Task: estimate the SOGGA11-X result for Li_Ni in cubic perovskite RbNiF3 (1 out of 6) (remark: doubtful).
Answer: calculated largest gap near E_F 3.667 eV

Q: What does DFT-r2SCAN give for Cl_Te in half-Heusler TiFeTe (1 out of 16)?
A: The calculated largest gap near E_F is 0.673 eV and the calculated occupied-unoccupied gap is 0.069 eV.

Q: What does r²SCAN+D4 give for Ba4SbSe2Br in I4/mmm?
A: The calculated largest gap near E_F is 0.848 eV and the calculated occupied-unoccupied gap is 0.848 eV.

Task: estimate the DFT-HSE06 result for Zr_Ba in BaNiO3 in P6_3mc (1 out of 6).
Answer: calculated largest gap near E_F 2.135 eV, calculated occupied-unoccupied gap 0.281 eV, cell spin magnetic moment 2 Bohr magnetons and maximum local spin moment 0.793 Bohr magnetons